First-principles data

- Ni3Cu2Ga (Cmmm), (100) surface, slab thickness = 11.0 Å: BEEF-vdW (remark: doubtful: it includes the strain energy of another functional's geometry) surface energy 1.72 J/m²
- Pt5Al (C2/m): DFT-r2SCAN shortest distance between two atoms 2.625 Å
- La4IrPdTe2 (P2/m), neutral Ir vacancy, 32-atom cell, μi = μi(pure element): DFT-HSE06 (remark: doubtful: it includes the strain energy of another functional's geometry) defect formation energy 1.76 eV
- MgZnHfO4 (Cm): MACE-MPA-0 (machine-learned potential) energy of formation -2.80 eV per atom
- LiNbO2 (P63/mmc), Mn dopant on a Nb site, 1 of 8 replaced: HSEsol computed gap between filled and empty levels 0.493 eV, net spin moment of the cell 2 μB, largest spin moment on one atom 3.825 μB
- SrMg3Cu (P21/m), (110) surface, slab thickness = 8.1 Å: DFT-HSE06 (remark: doubtful: it includes the strain energy of another functional's geometry) surface energy 0.67 J/m²
- Hf2SnS5Se, neutral Se-on-S antisite defect (site 2 of 5) in a sheet, 27-atom cell, μi = μi(pure element): DFT-PBEsol defect formation energy 0.23 eV
- Cs2SnBr2Cl4 (I4/mmm), Te dopant on a Br site, 1 of 8 replaced: DFT-r2SCAN computed widest gap near the Fermi level 1.056 eV, computed gap between filled and empty levels 0.000 eV
- CuSbTe (Pnma), (001) surface, 9.0 Å film: DFT-HSE06 (remark: doubtful) work function 4.90 eV
- MgRuFeP2 (I-4m2), neutral Ru vacancy, 25-atom cell, μi = μi(pure element): DFT-HSE06 (remark: doubtful: it includes the strain energy of another functional's geometry) defect formation energy 1.79 eV
- B8 AlP, Ir dopant on an Al site, doped with 2.78% iridium: DFT-PBEsol (remark: doubtful) density of states within about 0.4 eV of the Fermi level 0.209 states/eV per atom
- Ca3Al2O6 (I4/mmm), (101) surface, slab thickness = 7.2 Å: DFT (LDA) electron affinity 2.55 eV
- Pb6Se5 (C2/m), (010) surface, slab thickness = 6.3 Å: DFT-HSE06 computed band gap 0.26 eV
- NaSr2RuO6 (P21/c), neutral Ru-on-Na antisite defect, 40-atom cell, μi = μi(pure element): DFT-PBEsol defect formation energy -0.14 eV
- MgLaAu2Zn2 (P-3m1), (10-10) surface, slab thickness = 7.8 Å: DFT-r2SCAN work function 3.77 eV
- TaPd2 (Immm), (100) surface, slab thickness = 7.1 Å: PET-MAD-S 1.6 (machine-learned potential) surface energy 2.42 J/m²